Computed values

HfTi3V2Ta4C10 in Pm by r²SCAN → mean nearest-neighbour (NN) distance of titanium for a coordination number of 6 2.189 angstrom, mean nearest-neighbour (NN) distance of hafnium for a coordination number of 6 2.247 angstrom